LiNbZn6 (Fm-3m, #225) by r²SCAN (remark: the magnetic order is undecided) → magnetization M 0.04 μ_B/atom
Li3LaTi2Nb2O12 (R3, #146) by r²SCAN → magnetization M 0.00 μ_B/atom
Li3MnAl3O8 (R-3m, #166) by r2SCAN+U → magnetization M 0.00 μ_B/atom
AgBe3AlO5 (R3m, #160) by r²SCAN → magnetization M 0.00 μ_B/atom
ScIrSb (F-43m, #216) by r²SCAN → magnetization M 0.00 μ_B/atom
Hf5ON4 (I4/m, #87) by r²SCAN → magnetization M 0.00 μ_B/atom
TeSe (P1, #1) by r²SCAN → magnetization M 0.00 μ_B/atom
Nb4RuGe3 (I4/mcm, #140) by r²SCAN (remark: the magnetic order is undecided) → magnetization M 0.13 μ_B/atom
Cu3Au3Ta2Te8 (R3m, #160) by r2SCAN+rVV10 → magnetization M 0.00 μ_B/atom
InSnBi (I41md) by r2SCAN+rVV10 → magnetization M 0.00 μ_B/atom
Pb3CuSbSe5 (P3m1, #156) by HSE → magnetization M 0.00 μ_B/atom
cesium iodate (Pmn2_1, #31) by r²SCAN → magnetization M 0.00 μ_B/atom